Computed values

* gas-phase dissociative ionization e⁻ + Sn(CH2SiMe3)Cl3 → SnCl3⁺ + CH2SiMe3 + 2 e⁻: B2GP-PLYP-D3(BJ)//ωB97X-D3(BJ) (remark: not checked against measurements) thermodynamic threshold energy at 0 K 11.72 eV
* amorphous Ga-Zn oxide (Ga:Zn = 1:5), O atom (bonded to 4 Zn; 3.21 Å from the defect) at an O vacancy (charge +2; the missing O was bonded to 4 Zn; nearest metals Zn at 2.4 Å, Zn at 2.5 Å, Zn at 2.5 Å, Zn at 2.7 Å and Zn at 3.6 Å): DFT (r2SCAN) (remark: such values missed their lab check; a learned potential made the glass) ¹⁷O quadrupole coupling constant (C_Q) -2.51 MHz, electric-field-gradient (EFG) asymmetry η 0.41